MACE-MPA-0 (machine-learned potential) run on Hg5Cd2Te7 (R3m) finished: formation energy = -0.28 eV/atom
hybrid DFT (HSE06) run on SnIn (P4/mmm) finished: formation energy = 0.07 eV/atom
vdW-DF2 run on ScOBr (C2/m) finished: formation energy = -3.11 eV/atom
WC run on PbLiCa (I4/mmm) finished: formation energy = -0.43 eV/atom
MACE-MPA-0 (machine-learned potential) run on La4Sr3O9 (R32) finished: formation energy = -3.23 eV/atom
hybrid DFT (HSE06) run on AuIrS2 (R-3m) finished: formation energy = -0.49 eV/atom
BEEF-vdW run on Ge2SSe3 (C2/m) (remark: doubtful: it includes the strain energy of another functional's geometry) finished: formation energy = -0.11 eV/atom
r2SCAN-L run on BaAsH (R3m) finished: formation energy = -0.88 eV/atom
optPBE-vdW run on SnNb3S8 (P-3m1) finished: formation energy = -0.95 eV/atom
vdW-DF3-opt2 run on Zn5SeTe4 (R3m) (remark: doubtful: it includes the strain energy of another functional's geometry) finished: formation energy = -0.44 eV/atom
hybrid DFT (HSE06) run on Mn2Y4Zn5Mg (I4mm) finished: formation energy = -0.23 eV/atom
DFT (LDA) run on Ir4P4Te3S (R3) finished: formation energy = -0.59 eV/atom